First-principles data

Within PBEsol against the same mixture relaxed again, MgZn3Te4 (space group I-42m) (compare: mixture) is found to have a ΔE vs. competing-phase mixture (PBEsol) of 13 meV atom⁻¹.